{"compound": "C3H9NO3S", "space_group": "P212121", "method": "r²SCAN+rVV10", "distance to the next valence band [eV]": 0.00}
{"compound": "Ba2SrWO6", "space_group": "Fm-3m", "method": "r²SCAN", "distance to the next valence band [eV]": 0.00}
{"compound": "H2 K1 S4", "space_group": "P1", "method": "r²SCAN+rVV10", "distance to the next valence band [eV]": 0.09}
{"compound": "Ca3AlN3", "space_group": "P63/m", "method": "r²SCAN", "distance to the next valence band [eV]": 0.03}